Computed values

Sr2AgCuSe2F2 in P-4m2 | DFT (r2SCAN) | formation energy -2.23 eV/atom
orthorhombic Zr₂CdTeO₈ in Cmmm | DFT (r2SCAN) | formation energy -2.43 eV/atom
orthorhombic Ga₆YCa in Pmm2 | DFT (r2SCAN) | formation energy -0.44 eV/atom
monoclinic Ba₂AsTe₄ in P2₁/m | r2SCAN+rVV10 | formation energy -1.13 eV/atom
MgMnO2 in P21/m | r2SCAN+U | formation energy -2.49 eV/atom
orthorhombic Rh₅FeSc₂ in Pbam | DFT (r2SCAN) | formation energy -0.63 eV/atom
monoclinic K₆HF₅ in C2/m | DFT (r2SCAN) | formation energy -2.49 eV/atom
monoclinic AuIr₃La₆ in P2₁/m | DFT (r2SCAN) | formation energy -0.78 eV/atom